Calculated properties

trigonal Co3B (tricobalt boride) (space group P-3m1, no. 164) | PET-OMat-S (machine-learned potential) | bulk modulus: 196 GPa
rhombohedral Sc2AlGaO6 (space group R3, no. 146), -1.2% biaxial strain in the (0001) plane | DFT (PBEsol) | volume: 10.0 Å³ per atom
cubic CoNiSi (space group F-43m, no. 216) | DFT-LDA (remark: doubtful) | net moment: 0.25 μB per atom
olivine MgCoSiO4 | r2SCAN meta-GGA | largest spin moment on one atom: 2.710 μB
tetragonal PtMnO2 (space group P4/mmm, no. 123) | CHGNet 0.3.0 (machine-learned potential) (remark: doubtful: it relaxed to a cell whose proportions differ from the given one's by over 8%) | highest zone-centre vibration of the computed cell: 487.2 cm⁻¹
orthorhombic HfZrTi2O8 (space group Pmm2, no. 25) | DFT (PBEsol) | energy of formation: -3.22 eV per atom
trigonal NbWCN (space group P3m1, no. 156) | DFT (PBEsol) | energy of formation: -0.52 eV per atom
tetragonal LaSc2AlN4 (space group I-4m2, no. 119) | r2SCAN meta-GGA | volume: 12.8 Å³ per atom
trigonal VSnS2Se2 (space group P3m1, no. 156), on the lattice of NbSnS2Se2 | rev-vdW-DF2 | mean distance to the nearest neighbour: 2.539 Å | mean distance from the V site to its 6 nearest neighbours: 2.495 Å
triclinic Ge2BiSbTe5 (space group P1, no. 1) | HSE06 hybrid DFT | calculated band gap: 0.28 eV
cubic TlO4Cl (space group F-43m, no. 216), +1.5% biaxial strain in the (110) plane | r2SCAN meta-GGA (remark: doubtful) | hole mass (harmonic mean over directions): 3.458 m_e
K2NiF4-type distrontium stannate (space group I4/mmm, no. 139) | PET-OMAD-S (machine-learned potential) | volume: 14.7 Å³ per atom
tetragonal ordered Si0.5Ge0.5 (space group I-4m2, no. 119), -2.4% biaxial strain in the (001) plane, other dimensions held | Tersoff (force field) | lowest optical phonon at the zone centre (negative if imaginary): 147.1 cm⁻¹
zinc blende tin monocarbide (space group F-43m, no. 216) | GW (G₀W₀@PBE) | calculated smallest direct gap: 1.319 eV
KLaTi2O6 (space group Amm2), +2% biaxial strain in the (001) plane | vdW-DF-C09 | energy relative to the unstrained cell: 11.35 meV/atom | mean in-plane stress, positive in tension: 7.377 GPa
AuO2 (space group Fmmm), started as Fmmm (form 1) | DFT-LDA (remark: doubtful: it includes the strain energy of another functional's geometry) | energy of formation: 0.24 eV per atom
trigonal KCuSeO6 (space group P312, no. 149), at 12 GPa | PET-OMat-S (machine-learned potential) | volume: 12.1 Å³ per atom
tetragonal TlSbO2 (space group P4mm, no. 99), -0.75% biaxial strain in the (001) plane | r2SCAN+D3(BJ) | calculated smallest direct gap: 2.076 eV
monoclinic AlGaPAs (space group Pm, no. 6) | DFT-LDA | volume: 21.1 Å³ per atom
Hg3Bi2 (space group P-3m1) | PET-OMAD-S (machine-learned potential) (remark: doubtful: it relaxed to a cell whose proportions differ from the given one's by over 8%) | energy of formation: 0.04 eV per atom
Ga4AlAs4Sb (space group Imm2), -2.4% uniaxial strain along [001] | DFT (PBE) | lattice constant a: 4.167 Å | lattice constant b: 4.168 Å | lattice constant c: 28.39 Å | density: 4.900 g/cm³ | mean distance to the nearest neighbour: 2.508 Å | shortest distance from Sb to its first shell of neighbours: 2.621 Å
tetragonal PbZrN2 (space group P4/nmm, no. 129) | DFT (PBEsol) | volume: 16.1 Å³ per atom
cubic lead(II) zirconate | PBE0 | calculated smallest direct gap: 4.159 eV
InSe (indium(II) selenide), 2D slab, +1.5% biaxial strain in its plane | DFT (PBE) | mean electron mass: 0.18 electron masses